DFT results

At the PBE level, Hf3Ge3N8 in R3 shows a lattice parameter a of 10.12 Å and a unit-cell parameter c of 6.447 Å.
According to PBE, Sn substituting for Al (site 1 of 4) in Al4Te2SeS in Pm (under +0.5% of biaxial strain in the (100) plane (on the ordered crystal's own axes), 25% Sn) has a lattice parameter a of 6.769 Å, a lattice constant b of 3.997 Å, a unit-cell parameter c of 9.581 Å, an avg. dopant–NN distance (4 neighbors) of 2.781 Å and a ΔV_atom/V_atom of 10.10 %.
According to LDA, Cd substituting for Ga in chalcopyrite CuGaSe2 in I-42d (1 in 8) has a lattice parameter a of 5.520 Å, a unit-cell parameter c of 11.12 Å, an avg. dopant–NN distance (4 neighbors) of 2.558 Å and a ΔV_atom/V_atom of 0.970 %.
According to PBEsol, cadmium replacing boron in MoB4 (molybdenum tetraboride) in Immm (1 in every 20 substituted) has a lattice parameter a of 2.988 Å, a lattice constant b of 5.172 Å, a unit-cell parameter c of 5.786 Å, an avg. dopant–NN distance (4 neighbors) of 2.273 Å and a ΔV_atom/V_atom of 6.637 %.